rev-vdW-DF2 gives solid Al(C9H19N)(C3HF6O)3 (C9H19N has SMILES CC1(C)CCCC(C)(C)N1, C3HF6O has SMILES [O-]C(C(F)(F)F)C(F)(F)F) (molecular solid, P21/c, 4 f.u. per primitive cell, assumed isostructural with the indium analogue) a density of 1.726 g/cm³ and a lattice constant along the unique axis of 10.996 Å.

r²SCAN+rVV10 gives polar orthorhombic (Pca21) Hf$_{0.5}$Zr$_{0.5}$O$_2$ with La on 6.25% of the cation sites and compensating vacancies on 1.56% of the O sites ((001) epitaxial film, +2% biaxial strain, alloy modeled by one Hf$_{15}$Zr$_{15}$La$_2$O$_{63}$ SQS) a density of 7.873 g/cm³ and an effective polar phonon frequency of 274 cm-1.

r²SCAN+rVV10 gives monoclinic (P21/c) HfO2 with Al on 6.25% of the cation sites, Si on 3.12% of the cation sites and compensating vacancies on 1.56% of the O sites (stress-free, one quasi-random Hf29Al2SiO63 cell) a density of 9.566 g/cm³ and an effective polar phonon frequency of 345 cm-1.

r²SCAN+rVV10 predicts that Ce-substituted Hf$_{0.5}$Zr$_{0.5}$O$_2$ with the tetragonal P42/nmc structure and an Ce cation fraction of 6.25% (ε$_{xx}$ = ε$_{yy}$ = +2% referred to the polar phase's (111) plane, this phase's own lowest-energy orientation, one SQS realization, Hf$_{15}$Zr$_{15}$Ce$_2$O$_{64}$) (remark: the tetragonal cell is distorted, and is tetragonal only on average) has a density of 8.087 g/cm³ and an effective polar phonon frequency of 264 cm-1.